DFT results

Within GGA-PBE, PtAuIn2Ge2 (R-3m, rhombohedral) (-0.8% uniaxial deformation along [11-20]) is found to have an electronic density of states near the Fermi level (within about 0.2 eV) of 0.397 states/eV per atom, a strain-induced change in total energy of 0.068 meV per atom and a uniaxial stress (+ tensile, − compressive) of -0.218 GPa.
Within r²SCAN, a free-standing 2D crystal of WTaSe2Te2 is found to have an electronic density of states near the Fermi level (within about 0.2 eV) of 0.364 states/eV per atom.
SrCaNb2O6 (Fm-3m, cubic) (in the SrCaTi2O6 lattice) was studied in r²SCAN, where its electronic density of states near the Fermi level (within about 0.2 eV) equals 0.203 states/eV per atom.
Within PBE+D3(BJ), SbVAs2F2 (P-6m2, hexagonal) ((0001)-plane biaxial strain: -4.5%) is found to have an electronic density of states near the Fermi level (within about 0.2 eV) of 0.438 states/eV per atom, a strain-induced change in total energy of 49.20 meV per atom and a mean in-plane stress (negative in compression) of -10.90 GPa.